First-principles data

ωB97M-V/SMD//B3LYP-D4 run on second transition state in the aqueous cleavage of the Si-Si bond of Si(SiH3)(OH)2-SiH3 (a cluster model of silicon) by OH⁻ with N(CH3)4⁺, 3 further explicit waters, etchant at 1 mol/L, its parts already together, associative path; at this point: Si-Si breaks finished: Si-Si WBO (bond to leaving group) = 0.39, IAO partial charge of the central Si = 1.38 e, charge of the departing Si atom in the intrinsic atomic orbital basis = -0.14 e